First-principles data

Task: estimate the r2SCAN+rVV10 result for scheelite-type lutetium orthovanadate.
Answer: E_f -3.29 eV per atom